Q: What does ωB97M-V//ωB97X-D3(BJ) give for gaseous PtO(acac)2 (acac: acetylacetonate)?
A: The E(triplet) − E(singlet) is 7.4 kJ mol⁻¹.